Computed values

r2SCAN meta-GGA run on low-density amorphous InGaZnO4 (5.53 g/cm³), Ga atom (with a share of the trapped electrons; neighbours O at 1.86, 1.87 and 1.88 Å; nearest metal Ga at 2.40 Å; 2.53 Å from the defect) at an O vacancy holding one H (charge -1; as H on metal; the missing O was bonded to 1 In and 2 Ga; nearest metals Ga at 1.6 Å, In at 2.1 Å, Ga at 2.5 Å, Zn at 3.4 Å and In at 3.5 Å) (remark: such values missed their lab check; a learned potential made the glass; metals trap two of the electrons, and in HSE06 such forms are almost never as stable as charge +1; includes a lasting rearrangement of the glass) finished: quadrupole coupling C_Q of ⁷¹Ga = 17.4 MHz, field-gradient asymmetry η = 0.71